Task: estimate the r2SCAN+rVV10 result for the (0 0 1) facet of Cs₂PdTl₂ [I4/mmm].
Answer: surface energy 0.24 J/m^2

Q: What does DFT-r2SCAN give for the (123̄0) facet of Nb₃S₄ [P6₃/m]?
A: The surface energy is 0.95 J/m^2.

Task: estimate the DFT-r2SCAN result for the (0001) surface of Zr12O4N9 [R-3m].
Answer: surface energy 0.11 J/m^2

Q: What does DFT-r2SCAN give for the (1 1 2) facet of K₂Zn₃Se₄ [Ibam]?
A: The surface energy is 0.31 J/m^2.

Task: estimate the DFT-r2SCAN result for the (0 0 1) facet of CaV₃O₈ [C2/m].
Answer: surface energy 0.64 J/m^2

Task: estimate the DFT-r2SCAN result for the (112) surface of Mg2ZnO3 [P4/mmm].
Answer: surface energy 2.83 J/m^2

Task: estimate the r2SCAN+rVV10 result for the (213) surface of Cs2GaReN4 [I-4] (remark: perhaps lowered by a distortion).
Answer: surface energy 0.82 J/m^2

Q: What does DFT-r2SCAN give for the (0 1 1) facet of SrCu₂GeSe₄ [Ama2] (remark: may be polar)?
A: The surface energy is 0.47 J/m^2.

Task: estimate the DFT-r2SCAN result for the (0 1 0) facet of Ba₂PbMoO₆ [Cmc2₁].
Answer: surface energy 0.28 J/m^2

Q: What does DFT-r2SCAN give for the (1 0 2) facet of Li₆SrCa₃P₂N₈ [P2₁/c]?
A: The surface energy is 0.93 J/m^2.

Q: What does DFT-r2SCAN give for the (0 0 1) facet of Fe₃AlSi₅ [Cmm2] (non-spin-polarized)?
A: The surface energy is 2.26 J/m^2.

Q: What does DFT-r2SCAN give for the (012) surface of NaTaPd6 [Pmmn]?
A: The surface energy is 1.12 J/m^2.